DFT results

a-Al2O3/a-In3GaZn2O8 stack, Al atom (bonded to 5 O at 1.82 to 2.06 Å; 2.3 Å from the defect's centre; 5.5 Å into the amorphous Al2O3 from the interface) at an O vacancy (charge +2; 4.2 Å into the amorphous Al2O3 from the interface) in a stack by r2SCAN ΔSCF on HSE06 geometries (remark: atoms' shifts narrowly missed their lab check; one small model of the interface; includes a wider rearrangement of the stack; the frozen core made Al's shifts 12% off in test molecules) → core-level Al 2p binding-energy shift (relative to the same atom without the defect) 0.70 eV
a-HfO2/a-Al2O3 stack, Al atom (bonded to 4 O at 1.71 to 1.72 Å; 2.2 Å from the defect's centre; 1.5 Å into the amorphous Al2O3 from the interface) at an O vacancy (charge +2; 1.9 Å into the amorphous Al2O3 from the interface) in a stack by HSE06 ΔSCF (remark: atoms' shifts narrowly missed their lab check; one small model of the interface; includes a wider rearrangement of the stack; the frozen core made Al's shifts 12% off in test molecules) → core-level Al 2p binding-energy shift (relative to the same atom without the defect) 0.31 eV
a-Al2O3/a-SiO2 stack, Al atom (bonded to 4 O at 1.71 to 1.81 Å; 3.6 Å from the defect's centre; 0.3 Å into the amorphous Al2O3 from the interface) at interstitial H (charge -1; 1.5 Å into the amorphous Al2O3 from the interface) in a stack by PBEsol ΔSCF on HSE06 geometries (remark: atoms' shifts narrowly missed their lab check; one small model of the interface; the frozen core made Al's shifts 12% off in test molecules) → core-level Al 2p binding-energy shift (relative to the mean line inside the amorphous Al2O3 without the defect) -0.47 eV, initial-state part of the Al 2p shift (relative to the mean line inside the amorphous Al2O3 without the defect) -0.67 eV, final-state (screening) part of the Al 2p shift (relative to the mean line inside the amorphous Al2O3 without the defect) 0.20 eV
alpha-Al2O3 in R-3c, Bi on Al's site, charge -2, atom: Al with 6 O at 1.89 to 2.18 Å, 2.8 Å from the defect by PBEsol ΔSCF on r2SCAN geometries (remark: such values missed their lab check, which had only other elements; less sure, as charge may have moved towards the hole) → core-level Al 2p binding-energy shift (relative to the perfect crystal) -1.05 eV
B3 AlAs, As vacancy next to the Al vacancy, charge -2, atom: Al with 4 As at 2.40 to 2.50 Å, 3.9 Å from the defect by PBEsol ΔSCF on r2SCAN geometries (remark: such values missed their lab check, which had only other elements) → core-level Al 2p binding-energy shift (relative to the perfect crystal) -0.78 eV
GaN(0001)–Al2O3 interface structure, Al atom (bonded to 6 O at 1.86 to 1.99 Å; 1.7 Å into the amorphous Al2O3 from the interface at the Ga face (0001) of GaN) in a stack by HSE06 ΔSCF (remark: atoms' shifts narrowly missed their lab check; one small model of the interface; the glass has partly ordered; the frozen core made Al's shifts 12% off in test molecules) → core-level Al 2p binding-energy shift (relative to the mean line inside the amorphous Al2O3) -0.56 eV
a-Al2O3/a-Si3N4 stack, Al atom (bonded to 5 O at 1.77 to 1.93 Å; 1.4 Å into the amorphous Al2O3 from the interface) in a stack by PBEsol ΔSCF on HSE06 geometries (remark: atoms' shifts narrowly missed their lab check; one small model of the interface; the frozen core made Al's shifts 12% off in test molecules) → core-level Al 2p binding-energy shift (relative to the mean line inside the amorphous Al2O3) -0.65 eV, initial-state part of the Al 2p shift (relative to the mean line inside the amorphous Al2O3) -0.58 eV, final-state (screening) part of the Al 2p shift (relative to the mean line inside the amorphous Al2O3) -0.07 eV
a-Al2O3/a-InGaZn4O7 stack, Al atom (bonded to 4 O at 1.77 to 1.89 Å; 1.3 Å from the defect's centre; 2.1 Å into the amorphous Al2O3 from the interface) at an O vacancy with added 2 H (charge +2; 1.4 Å into the amorphous Al2O3 from the interface) in a stack by HSE06 ΔSCF (remark: atoms' shifts narrowly missed their lab check; one small model of the interface; includes a wider rearrangement of the stack; the frozen core made Al's shifts 12% off in test molecules) → core-level Al 2p binding-energy shift (relative to the same atom without the defect) 1.16 eV